Computed values

TM run on CaAu₂AgAl₂ (112̄0) in P3̄m1, film thickness 8.9 Å (remark: doubtful: it includes the strain energy of another functional's geometry) finished: surface energy = 1.24 J/m2
r²SCAN run on Ag₂HgSnS₃Se in Cm, substitutional P on the S site (P_S) (site 1 of 2), on 1 of 12 sublattice sites finished: net spin moment of the cell = 1 μB, largest spin moment on one atom = 0.290 μB